Simulation summary

* cubic boron monoarsenide, H interstitial neighboring a H interstitial, charge 0, C3v symmetry, atom: the defect's H nearest to As, with 1 As and 1 B as neighbours: r2SCAN (remark: the cell may be too small) highest local vibrational mode (LVM) frequency with only this atom allowed to move 2138 cm-1, Einstein-oscillator wavenumber ν̃_E for one atom vibrating along its second-stiffest axis in an otherwise rigid lattice 646 cm-1, lowest principal Einstein frequency of the atom with the rest of the lattice held fixed 645 cm-1
* 4H-SiC (space group P63mc), Ge on Si's site next to O on C's site, 4H polytype, charge +2, C3v symmetry, atom: the defect's O, with 3 Si and 1 Ge as neighbours: RPBE at r²SCAN's lattice highest local vibrational mode (LVM) frequency with only this atom allowed to move 409 cm-1
* sapphire (aluminum(III) oxide), C dopant on an O site neighboring a Ga dopant on an Al site, charge -2, C1 symmetry, atom: the defect's C, with 1 Ga and 4 Al as neighbours: r2SCAN (remark: the structure may be metastable in r2SCAN) highest local vibrational mode (LVM) frequency with only this atom allowed to move 946 cm-1, Einstein-oscillator wavenumber ν̃_E for one atom vibrating along its second-stiffest axis in an otherwise rigid lattice 838 cm-1, lowest principal Einstein frequency of the atom with the rest of the lattice held fixed 730 cm-1
* alpha-quartz SiO2 (space group P3221), C on Si's site next to Ga on Si's site, charge 0, C1 symmetry, atom: the defect's C, with 3 O as neighbours: r2SCAN highest local vibrational mode (LVM) frequency with only this atom allowed to move 1388 cm-1, Einstein-oscillator wavenumber ν̃_E for one atom vibrating along its second-stiffest axis in an otherwise rigid lattice 1185 cm-1, lowest principal Einstein frequency of the atom with the rest of the lattice held fixed 672 cm-1
* monoclinic hafnium(IV) oxide, B interstitial, charge -1, C1 symmetry, atom: the defect's B, with 1 O and 3 Hf as neighbours: r2SCAN highest local vibrational mode (LVM) frequency with only this atom allowed to move 887 cm-1, Einstein-oscillator wavenumber ν̃_E for one atom vibrating along its second-stiffest axis in an otherwise rigid lattice 632 cm-1, lowest principal Einstein frequency of the atom with the rest of the lattice held fixed 391 cm-1
* β-gallium sesquioxide (space group #12), N dopant on an O site neighboring a N dopant on an O site, charge 0, at a 3-fold site of O, C2h symmetry, atom: one of the defect's two N, with 1 N and 3 Ga as neighbours: r2SCAN highest local vibrational mode (LVM) frequency with only this atom allowed to move 668 cm-1, Einstein-oscillator wavenumber ν̃_E for one atom vibrating along its second-stiffest axis in an otherwise rigid lattice 666 cm-1, lowest principal Einstein frequency of the atom with the rest of the lattice held fixed 625 cm-1
* m-zirconium(IV) oxide, Cl dopant on an O site neighboring a N dopant on an O site, charge +3, at a 3-fold site of O, C1 symmetry, atom: the defect's N, with 1 O and 2 Zr as neighbours: r2SCAN highest local vibrational mode (LVM) frequency with only this atom allowed to move 786 cm-1, Einstein-oscillator wavenumber ν̃_E for one atom vibrating along its second-stiffest axis in an otherwise rigid lattice 553 cm-1, lowest principal Einstein frequency of the atom with the rest of the lattice held fixed 334 cm-1
* diamond cubic Si (space group Fd-3m), N on Si's site next to interstitial O, charge 0, C1 symmetry, atom: the defect's O, with 2 Si as neighbours: r2SCAN highest local vibrational mode (LVM) frequency with only this atom allowed to move 969 cm-1, Einstein-oscillator wavenumber ν̃_E for one atom vibrating along its second-stiffest axis in an otherwise rigid lattice 306 cm-1, lowest principal Einstein frequency of the atom with the rest of the lattice held fixed 192 cm-1
* gallium mononitride (GaN), Cl dopant on a N site, charge +2, C3v symmetry, atom: the defect's Cl, with 4 Ga as neighbours: r2SCAN highest local vibrational mode (LVM) frequency with only this atom allowed to move 273 cm-1, Einstein-oscillator wavenumber ν̃_E for one atom vibrating along its second-stiffest axis in an otherwise rigid lattice 268 cm-1, lowest principal Einstein frequency of the atom with the rest of the lattice held fixed 267 cm-1, Einstein wavenumber ν̃_E in the stiffest direction with the remaining atoms held fixed (supercell of 72 sites, one k-point) 279 cm-1
* β-trisilicon tetranitride (space group #176), Si self-interstitial, charge -1, Cs symmetry, atom: the defect's Si, with 1 N and 2 Si as neighbours: PBEsol at r²SCAN's lattice highest local vibrational mode (LVM) frequency with only this atom allowed to move 382 cm-1
* C (space group Fd-3m), Be on C's site next to interstitial H, charge -1, Cs symmetry, atom: the defect's Be, with 1 H and 4 C as neighbours: r2SCAN highest local vibrational mode (LVM) frequency with only this atom allowed to move 1125 cm-1, Einstein-oscillator wavenumber ν̃_E for one atom vibrating along its second-stiffest axis in an otherwise rigid lattice 1103 cm-1, lowest principal Einstein frequency of the atom with the rest of the lattice held fixed 690 cm-1
* bixbyite diindium trioxide (space group #206), N dopant on an O site neighboring an O vacancy, charge +1, C1 symmetry, atom: the defect's N, with 4 In as neighbours: r2SCAN highest local vibrational mode (LVM) frequency with only this atom allowed to move 644 cm-1, Einstein-oscillator wavenumber ν̃_E for one atom vibrating along its second-stiffest axis in an otherwise rigid lattice 542 cm-1, lowest principal Einstein frequency of the atom with the rest of the lattice held fixed 444 cm-1
* zinc-blende GaAs (space group F-43m), B on Ga's site next to a vacancy of Ga, charge -3, Cs symmetry, atom: the defect's B, with 4 As as neighbours: r2SCAN highest local vibrational mode (LVM) frequency with only this atom allowed to move 510 cm-1, Einstein-oscillator wavenumber ν̃_E for one atom vibrating along its second-stiffest axis in an otherwise rigid lattice 453 cm-1, lowest principal Einstein frequency of the atom with the rest of the lattice held fixed 436 cm-1
* ordered Hf0.5Zr0.5O2 (space group #7), C dopant on an O site neighboring a C dopant on an O site, polar orthorhombic phase, Hf and Zr in alternate (001) planes, charge 0, at a 4-fold site of O, C1 symmetry, atom: one of the defect's two C, with 1 C, 2 Zr, 2 Hf and 2 O as neighbours: r2SCAN highest local vibrational mode (LVM) frequency with only this atom allowed to move 1022 cm-1, Einstein-oscillator wavenumber ν̃_E for one atom vibrating along its second-stiffest axis in an otherwise rigid lattice 679 cm-1, lowest principal Einstein frequency of the atom with the rest of the lattice held fixed 398 cm-1
* zircon-type hafnium(IV) silicate, H interstitial, charge +1, C1 symmetry, atom: the defect's H, with 1 O and 1 Hf as neighbours: r2SCAN highest local vibrational mode (LVM) frequency with only this atom allowed to move 3095 cm-1, Einstein-oscillator wavenumber ν̃_E for one atom vibrating along its second-stiffest axis in an otherwise rigid lattice 1211 cm-1, lowest principal Einstein frequency of the atom with the rest of the lattice held fixed 787 cm-1